r²SCAN gives BNa$_{3}$S$_{2}$Se (space group C2/c, No. 15) an energy of mixing from Na3BS3 and Na3BSe3 in the C2/c structure of 2.123 meV/atom.